Calculated properties

With optB88-vdW, we obtain for a K-on-Sr substitution (KSr) in SrH2O2 in Pnma, #62 (on 1 of 8 sublattice sites) (remark: doubtful: it includes the strain energy of another functional's geometry) a substitution energy of 5.1 eV. Calculations on SnBGe10 in P1, #1 (intermediate pair) with GGA-PBEsol yield a calculated gap between filled and empty levels of 0.000 eV. With vdW-DF, we obtain for a Se-on-Te substitution (SeTe) (next to 6 Te) in PbTe3 (lead telluride) in P4/nmm, #129 (on 1 of 24 sublattice sites) a density of states within about 0.4 eV of the Fermi level of 0.439 states/eV per atom. Calculations on the (100) face of NiBiTe (nickel bismuth telluride) in Pmn21, #31 (11.9 Å thick film) with r²SCAN yield a calculated band gap of 0.0 eV. Calculations on Si substituting for C (next to 2 Nb, 2 Ta and 2 Ti) in Ti2TaNbC4 in I4/mmm (1 in 16) with r²SCAN yield a substitution energy of 4.1 eV. With r²SCAN, we obtain for the (100) face of BaPdSn3 intermetallic in I4mm, #107 (4.9 Å thick film) a density of states within about 0.2 eV of the Fermi level of 0.769 states/eV per atom. Calculations on the scheelite-type RbO4I(001) surface (12.9 Å thick film) with r²SCAN yield an ionization potential of 8.0 eV. With r²SCAN, we obtain for the (110) surface of Cs4CrTe4 in I-42m (5.3 Å film) an ionization potential of 3.6 eV.